NaCl-type MgO, (111) film at 0% biaxial strain, space group Fm-3m
functional: DD-PBE0 on r²SCAN+rVV10 geometries
remark: not checked against measurements
calculated energy gap: 8.11 eV

tetragonal ZrO₂ in P42/nmc with Mo at 12.5% of the cation sites and cation vacancies at 6.25% of the cation sites for charge neutrality, stress-free, one quasi-random Zr26Mo4O64 cell
functional: PBEsol
remark: not checked against measurements; the tetragonal cell is distorted, and is tetragonal only on average
calculated energy gap (counting any defect levels): 2.39 eV

Te-doped polar orthorhombic HfO₂ (Pca2₁) with Te on 12.5% of cation sites, stress-free, one quasi-random Hf28Te4O64 cell, lowest unconstrained path found for polarization reversal in 32 formula units
functional: HSE06 on r²SCAN+rVV10 geometries
calculated energy gap (at the transition state): 4.32 eV

wurtzite AlN with 12.5% Zn and 12.5% Si on the cation sublattice, stress-free, one quasi-random Al36Zn6Si6N48 cell
functional: r²SCAN+rVV10
remark: the same calculation in HSE06 missed its lab check
calculated energy gap (counting any defect levels): 3.22 eV

AbA/BcB/AbA/CaC/AbA-stacked 5-layer WS₂, sites lettered from the bottom, anions in capitals
functional: HSE06 on r²SCAN+rVV10 geometries
remark: not checked against measurements
calculated energy gap: 1.66 eV

monoclinic HfO₂, space group P21/c, doped with calcium (3.12% of cation sites) and containing 1.56% compensating oxygen vacancies, clamped to the polar phase's (001) plane at -2% biaxial strain, in its own lowest orientation, one quasi-random Hf31CaO63 cell
functional: LDA
remark: not checked against measurements
calculated energy gap (counting any defect levels): 3.75 eV

rutile cell of 16 TiO₂ formula units with 2 Ti replaced with Al and 1 O atom removed, lowest arrangement found, (101) film strained 50% of the way to the lattice of SnO2, space group P1
functional: DD-PBE0 on r²SCAN+rVV10 geometries
remark: not checked against measurements; the rutile cell can't hold a distortion that may lower it; for one orientation of the dopants
calculated energy gap: 3.47 eV

wurtzite Al₀.₆₇Sc₀.₃₃N doped with Ti (6.25% of cation sites), charge-compensated by cation vacancies (2.08% of cation sites), stress-free, one quasi-random Al28Sc16Ti3N48 cell
functional: r²SCAN+rVV10
remark: the same calculation in HSE06 missed its lab check
calculated energy gap (counting any defect levels): 2.65 eV